Calculated properties

DFT (r2SCAN) run on Cd3HgSn2Si2P8 (C2) finished: ΔH_mix relative to Hg2SnSiP4 (Ama2) and Cd2SnSiP4 (Ama2) = 0.528 meV atom⁻¹